r2SCAN meta-GGA gives MgZn7O8 (Cm) a maximum Pockels coefficient r_max of 3.61 pm/V, a maximum electro-optic figure of merit n³r of 30.0 pm/V and a highest n³r normalized by the relative permittivity in the field direction of 3.29 pm/V.